{"formula": "SnPbSe4O12", "sg": "#2", "xc": "r2SCAN meta-GGA", "remark": "doubtful", "mean electron mass [electron masses]": 3.28}
{"formula": "Cs2Pd2CoS4", "sg": "#69", "xc": "r2SCAN meta-GGA", "mean electron mass [electron masses]": 0.95}
{"formula": "BaCa2ZnO4", "sg": "#65", "xc": "r2SCAN meta-GGA", "mean electron mass [electron masses]": 0.68}
{"formula": "Al5PAs4", "sg": "I-4m2", "xc": "r2SCAN meta-GGA", "remark": "doubtful", "mean electron mass [electron masses]": 0.34}
{"formula": "Pb4Hg2Se4TeS", "sg": "#8", "xc": "HSE06 hybrid DFT", "mean electron mass [electron masses]": 0.24}
{"formula": "KGaSi", "sg": "#194", "xc": "HSE06 hybrid DFT", "mean electron mass [electron masses]": 0.31}
{"formula": "TiRuIrAl", "sg": "#216", "xc": "mTASK", "mean electron mass [electron masses]": 0.31}
{"formula": "GaAl2P2Sb", "sg": "#119", "xc": "DFT (PBEsol)", "mean electron mass [electron masses]": 0.35}
{"formula": "Ca6SnO8", "sg": "#225", "xc": "DFT (PBEsol)", "mean electron mass [electron masses]": 0.41}
{"formula": "LaAlBr6", "sg": "#225", "xc": "r2SCAN meta-GGA", "mean electron mass [electron masses]": 0.52}
{"formula": "Sn4O2F2IBr", "sg": "#35", "xc": "r2SCAN meta-GGA", "mean electron mass [electron masses]": 0.38}
{"formula": "SrCaO4", "sg": "#5", "xc": "DFT (PBEsol)", "mean electron mass [electron masses]": 1.16}